Simulation summary

AgMgCsS$_{2}$ (#67), under biaxial strain of +3% in the (010) plane, other dimensions fixed by HSE06 hybrid DFT → frequency of the lowest Γ-point optical mode (negative values denote imaginary frequencies) 14.80 cm^-1